When the (0001) surface of LiIr in P-6m2 (another cut) is calculated with GGA-PBE, the surface energy γ is 1.68 J/m².

We ran r2SCAN meta-GGA on the (103) surface of ThIr2Si2 in I4/mmm and found that its workfunction is 4.01 eV.